We ran rev-vdW-DF2 on the (11-20) surface of BaRhCu2 (R-3m) (4.3 Å film) and found that its computed band gap is 0.00 eV.